First-principles data

crystal & space group & case & theory & computed bandgap [eV] \\
\hline
Ce$_2$O$_2$S & P$\bar{3}$m1 & - & DFT-r2SCAN & 0.47 \\
SnCs$_2$As$_2$S$_6$ & P$\bar{3}$m1 & - & r2SCAN+rVV10 & 0.61 \\
AgCs$_2$SbF$_6$ & Fm$\bar{3}$m & - & DFT-HSE06 & 3.72 \\
Li$_{14}$Si$_3$O$_{13}$ & C2/c & - & DFT-HSE06 & 6.52 \\
MnCsF$_5$ & Immm & - & r2SCAN+U & 2.29 \\
CsTl2Cl6 & F-43m & - & DFT-HSE06 & 0.00 \\
palladium trichloride & C2/c & - & DFT-HSE06 & 1.28 \\
MoWY$_2$N$_6$ & Pc & start: r²SCAN & GW (G₀W₀@r2SCAN) & 2.03 \\
HfRhSn & P-62c & - & DFT-HSE06 & 0.00 \\
Cm$_3$BO$_6$ & Cmc2$_1$ & - & DFT-HSE06 & 4.81 \\
Zn$_2$RaRbSb$_4$ & P4mm & - & r2SCAN+rVV10 & 0.00 \\
SnRbF$_3$ & P6$_3$mc & - & DFT-HSE06 & 5.43 \\
Cu$_2$Mg$_2$AsP & P2$_1$/m & - & DFT-r2SCAN & 0.09 \\
Cd$_2$SrI$_6$ & P$\bar{3}$1m & - & DFT-HSE06 & 3.57 \\
Ni$_4$CaAs$_4$ & P4/mmm & - & r2SCAN+rVV10 & 0.00 \\
AlScCoO$_4$ & R3m & - & r2SCAN+U & 3.38 \\
OsSc$_2$C$_2$ & Immm & - & DFT-r2SCAN & 0.00 \\
LiBeCO$_3$F & Cc & - & DFT-HSE06 & 8.10 \\
NbRbO$_2$ & P6$_3$/mmc & - & DFT-HSE06 & 1.50 \\
InBi$_2$Te$_3$Cl$_3$ & P31m & - & DFT-HSE06 & 2.31 \\
TaSr$_3$NaO$_6$ & R$\bar{3}$c & - & r2SCANh & 5.26 \\
Mg$_3$Bi$_6$Te$_2$Br$_8$ & P$\bar{1}$ & - & DFT-HSE06 & 1.28 \\
Mn$_4$OSe$_3$ & R3m & - & DFT-HSE06 & 2.15 \\
lutetium tantalate & P2$_1$/m & - & r2SCANh & 4.13 \\